Simulation summary

WNbCP (Pmma, orthorhombic) was studied in PET-MAD-S 1.6 (machine-learned potential), where its volume equals 13.3 Å³/atom.